According to transition-state theory on optB88-vdW//r²SCAN+rVV10 (no better than guessing on published processes), the initial uptake of HfCl4 after the inhibitor acetylacetone (enol) (100 Pa; a full layer wherever it stays) on bare Co(0001) versus amorphous SiO2 with 4.1 OH per nm² (precursor at 10 Pa) (remark: r2SCAN+rVV10 missed its lab check on sticking probabilities; first steps on ideal surfaces, not a film's selectivity; one patch of a glass that a learned potential made; the limits are for a further step that takes 1 s or no time; the slab has a lower form; this approach missed its lab check on selectivity; uptake on Co(0001) is rough) has a lower bound on log10 of the ratio of uptake rates, Co(0001) to SiO2, at 150 °C of -5.0, a lower bound on log10 of the ratio of uptake rates, Co(0001) to SiO2, at 250 °C of -7.2, a lower bound on log10 of the ratio of uptake rates, Co(0001) to SiO2, at 350 °C of -8.6, an upper limit of the log10 uptake-rate ratio Co(0001)/SiO2 at 150 °C of 0.0, an upper limit of the log10 uptake-rate ratio Co(0001)/SiO2 at 250 °C of 0.0 and an upper limit of the log10 uptake-rate ratio Co(0001)/SiO2 at 350 °C of 0.1.